Computed values

Within r2SCAN+U, Rb2PuTa3O12 in R-3m is found to have a mean Bader basin volume (Rb) of 30.1 Å³, a mean Bader basin volume (Pu) of 13.0 Å³, a mean Bader basin volume (Ta) of 9.0 Å³ and a mean Bader basin volume (O) of 15.7 Å³.